Calculated properties

formula, space group, case, method, remark, result
amorphous indium gallium zinc oxide with an atomic ratio of In:Ga:Zn = 5:1:6, -, "In atom (bonded to 5 O and 1 H; to 6 O without the defect; 1.93 Å from the defect) at an O vacancy holding one H (charge +1; as H on metal; the missing O was bonded to 2 In and 2 Zn; nearest metals Zn at 1.7 Å, In at 2.0 Å, In at 2.6 Å, Zn at 2.8 Å and Zn at 3.0 Å)", HSE06 on r2SCAN geometries, "such values missed their lab check, which had only other elements; a learned potential made the glass", QCC C_Q for In-115 -191 MHz
InAlP2 (space group P-4m2) in which Be replaces 6.25% of the Al atoms (6.8×10²⁰ cm⁻³), -, "ordered alloy, periodic array of neutral dopants, at the undoped r2SCAN lattice, no spin-orbit coupling", HSE06 on r2SCAN geometries, not checked against measurements, "VBM energy of the doped crystal relative to the pristine VBM, after alignment at the host cores 0.115 eV; spectral weight retained by the valence band edge 99 %; Be contribution to the valence band maximum 0.5 %; dopant-induced CB edge shift (host-core reference) 0.068 eV; Bloch character retained by the conduction band edge 100 %; projection of the CBM state onto Be 0.6 %"
R3m γ-InSe with 2% Si_In (Si concentration 3.4×10²⁰ cm⁻³), -, "bulk layered crystal, periodic array of neutral dopants, site beside 3 Se and 1 In (in its layer's lower half, along z), at the undoped r2SCAN+rVV10 lattice, site symmetry 3m, no spin-orbit coupling", TASK on r2SCAN+rVV10 geometries, "not checked against measurements; another form is close in energy, and other methods may prefer it", "Fermi-surface band velocity as a fraction of the undoped band's, corrected for folding by the dopant superlattice 0.94; Bloch character of the unfolded band at the Fermi energy 87 %; Si character of the band at the Fermi surface 3.7 %; percentage contribution of the replaced atom to the undoped band at the Fermi level 1.4 %"
α-quartz SiO2(10-10) bearing 7.6 vicinal Si-OH per nm², -, "Cl atom (bonded to Hf; 2.3 Å above the adsorbate-free surface's top heavy atom; one of 3 alike) of intact adsorbed HfCl4, coverage 0.76 per nm²", r2SCAN+rVV10, -, bond distance R(Cl–Hf) 2.32 Å
slab of GaN(10-10) with one NH2 adsorbed at each top-layer Ga site and one H at each top-layer N site, -, "etch step *Ga + *NH2 + HF(g) → *Ga-F + NH3(g) (HF turning NH2 into NH3; once the site has reacted with 1 HF), 0.99 nm² cell", r2SCAN+rVV10, -, "HOMO level of the slab before the etch step (E_vac = 0) -5.36 eV; vacuum-referenced lowest unoccupied eigenvalue of the slab prior to the step -2.78 eV; highest occupied eigenvalue of the reacted slab, referenced to the vacuum level, with no gas-phase products present -5.61 eV; E_LUMO − E_vac of the slab (after the step, any gaseous product desorbed) -3.06 eV"
C, Fd-3m, "Ni on C's site, charge +2", PBEsol (partly with r2SCAN force constants) + T-matrix, "not checked against measurements; from a small supercell, whose images affect the defect strongly", "frequency of the lowest phonon-scattering resonance, sharp or broad, determined from scattering phase shifts 7.0 THz"
"freestanding ZrO2 membrane with (001) faces and 6 cation layers, derived from the polar oIII polymorph (Pca2_1)", -, "polar axis c, 1×2 cell, with 2 × (OH⁻ added on the positive face and H⁺ added on the negative face), doped with 1 Hf for Zr per 53 Å² cell, dopants in the outermost cation layer at the polarization's negative face", one-shot HSE06 on r2SCAN+rVV10 orbitals and geometries, not checked against measurements, solution energy (taking up monoclinic HfO2 and giving off monoclinic ZrO2) 0.029 eV per Hf
In-doped wurtzite GaN with In on 8.33% of cation sites, -, "(0001) film at 0% biaxial strain, one quasi-random Ga44In4N48 cell, uniform polarization reversal through the layered hexagonal structure", r2SCAN+rVV10, -, V‡ per cation site 22.77 Å3; c/a ratio at the saddle point 1.595; computed bandgap energy (at the transition state) 2.23 eV
a-Al2O3 on a-In3GaZn2O8, -, Al atom (bonded to 3 O at 1.71 to 1.78 Å and 1 N at 1.89 Å; bonded to the added N; 0.5 Å into the amorphous Al2O3 from the interface) at an O vacancy with added N (charge +1; 0.1 Å into the amorphous In3GaZn2O8 from the interface) in a stack, DFT-HSE06, one small model of the interface, Al IAO charge (ground state) 1.31 e
α-phase AlF3(11-20), -, "reaction Al* + 3 F* + 2 HI(g) → Al vacancy + AlFI2(g) + 2 HF(g) at a top Al atom (originally bonded to 5 F), 1.39 nm² cell", rev-vdW-DF2//r2SCAN+rVV10, r2SCAN+rVV10 missed its lab check on which materials etch, total reaction energy per atom removed 4.21 eV
clean Cu(110) surface, -, "band of the Mo-Cl stretch of Cl bonded to Cu and Mo (one mode per cell) at the reacting site after the step MoO2Cl2 → MoO2Cl* + Cl*, 1.1 nm² cell", r2SCAN+rVV10, not checked against measurements; the product may have lower forms, out-of-plane IR intensity per cell 8.9 km/mol
beta-trisilicon tetranitride, #176, "P_Si-v_N associate, on the N site with 3 Si neighbours at a mean 1.74 Å, net spin 0 μB at charge -2 and 1 μB at charge -3", DD-r2SCAN, "a lower electronic state was found; it has rearranged away from the named sites; other motions may carry the capture; such barriers missed their lab check, and real ones can be far lower", Marcus barrier for valence-band hole capture by the -3 charge state 1.37 eV
otherwise clean GaN(10-10) surface, -, "reaction NH3(g) + CH3* → NH2* + CH4(g) (exchange with a surface group; the molecule's H atom bonds to the surface group's C atom, and the rest of the molecule stays on the surface) at a surface B atom next to N, a neighbouring N bears H, 1.32 nm² cell", r2SCAN+rVV10, not checked against measurements, activation energy from the adsorbed state 1.91 eV; relative energy of the transition state (zero = separated reactants) 0.24 eV; barrier for the back reaction of the adsorbed products 1.25 eV
TiTaN2 (titanium tantalum nitride), #141, "In_N, an ordered alloy", PBEsol on r2SCAN geometries, not checked against measurements, solution energy of In relative to bulk In and N2 10.97 eV
amorphous Hf2Si2O5N2, -, "reaction Hf-O + NH3 → Hf-NH2 + H-O of one molecule with one Hf-O bond, at one 2.03 Å bond picked as typical, with the attacked Hf bonded to 5 O and 1 N, and the leaving O to 1 Si and 2 Hf at angles of 84° and 131° to the bond", r2SCAN+rVV10, this method missed its lab check on reaction energies; a learned potential made the glass; other bonds change too; the search is unsure in glasses with a metal; the attacked bond doesn't fully break, "ΔG of reaction at 25 °C, 1 bar per gas 1.92 eV; ΔG of reaction at 400 °C, 1 bar per gas 2.59 eV; ΔG of reaction at 900 °C, 1 bar per gas 3.43 eV"
short-circuited W(110)/Pca2_1-Hf0.5Zr0.5O2(001)/W(110) heterostructure, -, "8 cation planes thick, ordered alloy, bcc W strained to fit the film, abrupt single-domain model, polarization counted from cubic fluorite, with 1/2 O removed for each outermost cation at its top interface, polarized away from the top interface", PBEsol on r2SCAN+rVV10 geometries, not checked against measurements, out-of-plane electric field E_film (negative if opposed to the polarization P) 2.6 MV/cm
Si2Cl6 on fluorinated β-phase Ga2O3(010) with terminal and bridging F densities of 2.9 and 8.7 nm⁻², -, "coverage 0.73 per nm², intact", r2SCAN+rVV10, "the surface is metastable, as it has a lower form", adsorption-induced deformation energy of the surface 0.85 eV; energy cost of distorting the adsorbate from its free geometry to its adsorbed geometry 1.51 eV; interaction energy of the strained adsorbate and surface in the distortion/interaction analysis -3.39 eV; nonlocal dispersion contribution to the adsorption energy -0.54 eV
rhombohedral BaTiO3, R3m, "Bi on Ba's site, with the pure elements as reservoirs", rev-vdW-DF2 with HSE06 band edges, not checked against measurements, midgap formation energy 4.20 eV; ground-state defect charge for E_F − E_V = E_g/2 1 e
clean Ir(111) surface, -, "band of the C-C stretch of CH bonded to two C and Co (the lower in wavenumber of 2 such; one mode per cell) at the reacting site after the step CoCp(CO)2 → Co(C5H5)(CO)* + CO*, 1.0 nm² cell", rev-vdW-DF2, the product may have lower forms, average length of the stretching bonds 1.430 Å
amorphous indium gallium zinc oxide with an atomic ratio of In:Ga:Zn = 1:4:1, -, "O atom (bonded to 2 In and 1 Ga; 2.29 Å from the defect) at interstitial H (charge -1; as a hydroxyl; nearest metals Ga at 2.5 Å, Ga at 2.7 Å, In at 2.7 Å, In at 2.7 Å and Zn at 2.8 Å)", DFT-r2SCAN, "not checked against measurements; a learned potential made the glass; metals trap two of the electrons, and in HSE06 such forms are almost never as stable as charge +1; includes a lasting rearrangement of the glass; without the cell's charged background, about 0.2 eV higher per unit of positive charge; with the core hole its sign may differ", "initial-state O 1s core-level shift (CLS) from the mean O binding energy in the defect-free film -0.28 eV; O 1s BE shift (initial state only, same atom, defective minus pristine) -0.40 eV"
"Si0.5Ge0.5(100), with OH on each dimer's Si and H on its Ge, on alternate sides of the row", -, "etch step (*Ge)2(*GeH)Si(OH) + HF(g) + HF(g) → (*Ge)2SiF(OH) + *GeH2 + HF(g) (HF breaking the Si-Ge dimer bond, with a second HF as the proton's relay), at the Si that starts bonded to O at 1.66, Ge at 2.39, Ge at 2.39 and Ge at 2.46 Å, whose 2.46 Å bond breaks, 1.22 nm² cell", r2SCAN+rVV10, one random arrangement of the alloy, zero-point contribution to the activation barrier measured from the adsorbed reactant -0.15 eV; zero-point energy correction to the TS energy with respect to the isolated reactants 0.02 eV; zero-point correction ΔE_ZPE to the adsorption energy of the co-adsorbed reactant pair 0.17 eV; zero-point correction ΔE_ZPE to the energy of reaction from isolated reactants to isolated products 0.03 eV
"SiH3CH3* splitting into CH3* and SiH3* on the (112) facet of tetragonal MoSi2, Si-terminated, with 8.1 Cl per nm² preadsorbed", -, 1.24 nm² cell, r2SCAN+rVV10//rev-vdW-DF2, "the same calculation in rev-vdW-DF2 missed its lab check on clean surfaces' barriers; the layer has a lower arrangement that the search missed; the surface itself rearranges; the layer rearranges into a higher form than its reference, and a lower one may exist; may include a further rebuilding of the surface", "apparent activation energy relative to the gas-phase reactant 2.34 eV; TS energy shift, covered minus clean surface, gas-referenced 1.40 eV"
"sphalerite-type ZnS(110) with a 2:1 mix of molecular and dissociated (SH + H) H2S, totaling one molecule per surface Zn", -, "band of the S-H stretch of weakly hydrogen-bonded SH2 bonded to Zn (the lower in wavenumber of 2 such; one mode per cell) at the reacting site after the step S-H* + MoO2Cl2 → S-MoO2Cl* + HCl, 1.2 nm² cell", r2SCAN+rVV10, the product may have lower forms, "wave number (harmonic) 2397 cm^-1; harmonic freq. (deuterated, H → D) 1723 cm^-1"
adsorbate-free Ge(100) with buckled Ge-Ge dimers in a p(2×2) arrangement, -, "surface Ge atom (bonded to 3 Ge, and to Cl of the adsorbate; 0.6 Å below the adsorbate-free surface's top heavy atom) beside intact adsorbed AlMe2Cl, coverage 0.78 per nm²", r2SCAN+rVV10, "at best metastable, as a reacted form is lower", d_min(Ge–Ge) 2.45 Å; longest Ge–Ge bond length 2.58 Å; Ge–Cl bond length to the adsorbate 2.42 Å
O-deficient orthorhombic Pca2_1 HfO2 with uncompensated vacancies on 3.12% of the O sites, -, "(111) film at +2% biaxial strain, Hf32O62 cell, uniform polarization reversal through the tetragonal structure", r2SCAN+rVV10, not checked against measurements; the tetragonal structure is distorted, "transition-state energy for polarization switching, relative to the initial polar state 67.4 meV per formula unit; energy difference between the reversed and initial states at fixed dopant positions 2.2 meV per formula unit; spontaneous polarization P_s (half the switched charge along c) 49.9 μC cm⁻²; out-of-plane component of the spontaneous polarization (P_s) 28.5 μC cm⁻²"
amorphous In-Ga-O with In:Ga = 1:2, -, "O atom (neighbours Ga at 1.78 Å (which has 4 O), Ga at 1.79 Å (4 O); 3.12 Å from the defect) at an O vacancy (charge +2; the missing O was bonded to 2 In and 1 Ga; nearest metals In at 2.2 Å, In at 2.3 Å, Ga at 2.8 Å, Ga at 3.3 Å and Ga at 3.5 Å)", LAK on r2SCAN geometries, such values missed their lab check; a learned potential made the glass; includes a lasting rearrangement of the glass, C_Q(¹⁷O) -5.45 MHz; η (EFG) 0.69
"atomic Rh on RhSi(011) (MnP prototype, axes b < a < c, Si-terminated) precovered with 7.6 Cl per square nanometre", -, 1.58 nm² cell, optB88-vdW//rev-vdW-DF2, the same calculation in rev-vdW-DF2 missed its lab check on clean surfaces; the surface itself rearranges, "formation energy referenced to solid Rh 0.15 eV; change in adsorbate binding energy from the clean surface (positive = weakened, negative = strengthened) -0.50 eV"
(112) surface of tetragonal (P42/nmc) HfO2, -, "indexed on the primitive cell, with water at a chemical potential of -1.0 eV from a free molecule's energy at 0 K, lowest termination found", r2SCAN+rVV10, not checked against measurements, water coverage 5.5 H2O per nm²
gaseous Ta(NtBu)(NH2), -, name: amido(tert-butylimido)tantalum, binary-encounter-Bethe (BEB) theory on G0W0 levels//ωB97X-D3(BJ), not checked against measurements, total EI cross section (50 eV) 22.8 Å²; total EI cross section (70 eV) 23.5 Å²; total EI cross section (100 eV) 22.5 Å²; total EI cross section (200 eV) 17.5 Å²; total EI cross section (500 eV) 10.2 Å²; total EI cross section (1000 eV) 6.13 Å²
gaseous SbCl2(OSiMe3), -, name: dichloro(trimethylsiloxo)antimony, binary-encounter-Bethe (BEB) theory on G0W0 levels//ωB97X-D3(BJ), not checked against measurements, electron energy at the peak of the ionisation cross section 69 eV
gaseous PtCl2(CO)2, -, name: dicarbonyldichloroplatinum, CCSD(T)//ωB97X-D3(BJ), not checked against measurements, first vertical ionization energy 10.25 eV; IP_ad 9.75 eV; EA (vertical) 0.97 eV; adiabatic electron affinity E_ea 1.78 eV; anion VDE 2.80 eV
"ZnO:Pb (P63mc, [Pb] = 2.6×10²¹ cm⁻³, 6.25% of Zn sites)", -, "periodic array of neutral dopants, at the undoped r2SCAN lattice, site symmetry 3m", DFT-r2SCAN, not checked against measurements, average Pb nearest-neighbor distance 2.288 Å; shortest Pb nearest-neighbor distance 2.234 Å; max. Pb NN distance 2.451 Å; Pb offset from the regular lattice position 0.21 Å; mean bond distance between the atom to be replaced and its first neighbours in the perfect host crystal 1.973 Å